DFT results

With r2SCAN, we obtain for CaGeNi (P2₁/c) a Vzz(Ca) of -1.08 ×10²¹ V/m², a calcium electric field gradient (EFG) asymmetry parameter of 0.22, an absolute value of the nuclear quadrupole coupling constant of calcium of 1.06 MHz, a highest-frequency Ca NQR line of 0.227 MHz, a Vzz(Ni) of -1.65 ×10²¹ V/m² and a nickel electric field gradient (EFG) asymmetry parameter of 0.60.
Calculations on Al₃CrV₄ (Pmmm) with r2SCAN yield a Vzz(Cr) of 4.22 ×10²¹ V/m², a chromium electric field gradient (EFG) asymmetry parameter of 0.84, an absolute value of the nuclear quadrupole coupling constant of chromium of 15.3 MHz and a highest-frequency Cr NQR line of 8.51 MHz.
Calculations on CaAgIn (Imm2) with r2SCAN yield a (ρλ)_max (worst transport axis) of 27.1 ×10⁻¹⁶ Ω m².
Calculations on Hf2Zr3Zn (P4/mmm) with r2SCAN yield a Drude plasma energy ħΩ_p of 4.18 eV, a root-mean-square Fermi velocity of 3.38 ×10⁵ m/s, a ρλ of 10.5 ×10⁻¹⁶ Ω m², a smallest principal plasma frequency of 3.52 eV, a max. plasma freq. of 4.47 eV and a ρλ along the most favorable axis of 8.87 ×10⁻¹⁶ Ω m².
Calculations on CsS₂Yb (P6₃/mmc) with r2SCAN+rVV10 yield a volume of 27.9 Å³/atom.
Calculations on C₅H₁₁N (P2₁/c) with r2SCAN+rVV10 yield an E above hull of 78 meV/atom, an atomisation energy per atom of 4.22 eV atom⁻¹ and a ρ of 1.12 g/cm³.
With r2SCAN, we obtain for CuSe₈Zr₄ (F4̄3m) a calculated electronic band gap of 0.00 eV.
With r2SCAN, we obtain for C₄PtTi₆ (Cmcm) an ε2^inter(3 eV) of 15 and an ε2^inter(5 eV) of 11.
Calculations on Mg2AuIn2 (I4/mmm) with r2SCAN yield a reflectance at a wavelength of 450 nm of 86 %, a reflectance at a wavelength of 550 nm of 88 %, a reflectance at a wavelength of 633 nm of 89 % and a reflectance at a wavelength of 650 nm of 89 %.
Calculations on ordered BaSe₀.₈S₀.₂ (Immm) with r2SCAN+rVV10 yield a pressure coefficient of the band gap dE_g/dP of -39.0 meV/GPa, a calculated change in band gap per unit volumetric strain of 1.63 eV, a calculated hydrostatic deformation potential of the lowest direct gap (dE/d ln V) of 1.64 eV and a bulk modulus (K) of 41.7 GPa.
With r2SCAN, we obtain for Fe₅Sb₂ (Ibam) a density of states at the Fermi energy including spin-orbit interaction of 0.48 per eV per atom.
Calculations on La2ZrRh4As3 (P-4m2) with r2SCAN yield an absolute value of the nuclear quadrupole coupling constant of zirconium of 24.8 MHz and a highest-frequency Zr NQR line of 7.43 MHz.
Calculations on CuS₂Sr (Cmcm) with r2SCAN yield a stiffness matrix element C11 of 66.1 GPa, a stiffness matrix element C12 of 23.0 GPa, a stiffness matrix element C13 of 17.4 GPa, a stiffness matrix element C22 of 142 GPa, a stiffness matrix element C23 of 46.1 GPa and a stiffness matrix element C33 of 130 GPa.
With r2SCAN, we obtain for Sc6Au5Ga (Cmmm) a compression modulus of 110 GPa.
Calculations on AlGa₂Pd₆ (P4₂/mnm) with r2SCAN yield a ⟨q_Bader⟩(Pd) of -0.56 e, a ⟨q_Bader⟩(Ga) of 0.65 e and a ⟨q_Bader⟩(Al) of 2.06 e.
With r2SCAN, we obtain for HfTi2PdN (P4/mmm) an electron occupation of the 5d subshell per hafnium atom of 2.8, a DOS-weighted average of E − EF over occupied Hf 5d states of -2.60 eV, an electron occupation of the 3d subshell per titanium atom of 2.7, a DOS-weighted average of E − EF over occupied Ti 3d states of -1.97 eV, an electron occupation of the 4d subshell per palladium atom of 9.1 and a DOS-weighted average of E − EF over occupied Pd 4d states of -3.50 eV.